DFT results

Formula & System & Functional & Remark & Result \\
\hline
a free-standing (010) film of 2 cation layers cut from polar orthorhombic (Pmn21) HfO2 & indexed on a 3.4 × 5.1 × 3.8 Å cell, bare & r2SCAN+rVV10 & not checked against measurements; the k-mesh can miss a band edge & electron affinity measured from the bulk E$_{C}$ to the mean of the two surface vacuum levels 2.99 eV \\
unsupported w-GaN(11$\bar{2}$0) film (P6_3mc, 8 cation layers) & zero adsorbate coverage & r2SCAN+rVV10 & not checked against measurements; the k-mesh can miss a band edge & electron affinity measured from the bulk E$_{C}$ to the mean of the two surface vacuum levels 3.83 eV \\
a free-standing (010) film of 6 cation layers cut from monoclinic (P21/c) Hf0.5Zr0.5O2 & Hf and Zr in alternate planes, with 1 NH3 taken up on each face per 27 Å² cell & r2SCAN+rVV10 & not checked against measurements; sensitive to the arrangement of H; the k-mesh can miss a band edge & bulk-referenced EA on the higher-vacuum-level side of the slab 2.41 eV; E$_{vac}$ − E$_{CBM}$(bulk) at the face with the lower vacuum level 2.36 eV \\
a free-standing (100) film of 6 cation layers cut from antipolar orthorhombic (Pbca) ZrO2 & indexed on a 10.1 × 5.3 × 5.1 Å cell, with 1 × (O replaced by 2 F) on each face per 27 Å² cell & r2SCAN+rVV10 & not checked against measurements; the k-mesh can miss a band edge & electron affinity measured from the bulk E$_{C}$ to the mean of the two surface vacuum levels 4.64 eV \\
freestanding anatase-phase (I41/amd) TiO$_{2}$ nanosheet with (101) faces and 6 cation layers & zero adsorbate coverage & one-shot HSE06 on r2SCAN+rVV10 orbitals and geometries & not checked against measurements; one-shot gaps come out too wide in this compound; the k-mesh can miss a band edge & E$_{vac}$ − E$_{CBM}$ averaged over both faces 4.28 eV; calculated electronic band gap (counting any surface states) 4.1 eV \\
unsupported w-ZnO(10$\bar{1}$0) film (P6_3mc, 6 cation layers) & 2×1 supercell, 1 × (O adsorbed as peroxide) per 34 Å² cell on each surface & one-shot HSE06 on r2SCAN+rVV10 orbitals and geometries & not checked against measurements; the k-mesh can miss a band edge & electron affinity measured from the bulk E$_{C}$ to the mean of the two surface vacuum levels 5.69 eV \\
a free-standing (100) film of 6 cation layers cut from β (C2/m) Ga2O3 & indexed on a 12.2 × 3.0 × 5.8 Å cell, bare & r2SCAN+rVV10 & not checked against measurements; the k-mesh can miss a band edge & electron affinity measured from the bulk E$_{C}$ to the mean of the two surface vacuum levels 4.39 eV \\